Simulation summary

| Formula | Theory | Remark | Upper bound on log10 k_HPL at 100 °C (k in cm³/molecule/s) | Upper bound on log10 k_HPL at 200 °C (k in cm³/molecule/s) | Upper bound on log10 k_HPL at 300 °C (k in cm³/molecule/s) | Upper bound on log10 k_HPL at 400 °C (k in cm³/molecule/s) |
|---|---|---|---|---|---|---|
| InCl₃ + CH₃CH₂OH → In(CH₃CH₂O)Cl₂ + HCl (gas-phase protonolysis) | collision-limit rate theory on CCSD(T)//ωB97X-D3(BJ) | the same calculation in ωB97M-V missed its lab check on rates; no saddle was found, and the real rate may be far lower | -19.6 | -17.6 | -16.3 | -15.3 |
| the gas-phase ligand exchange TaH3F2 + AlH3 → TaH4F + AlH2F | collision-limit rate theory on PW6B95-D3(BJ)//ωB97X-D3(BJ) | not checked against measurements; no saddle was found, and the real rate may be far lower; the pair may be trapped as a complex | -14.3 | -12.9 | -12.0 | -11.3 |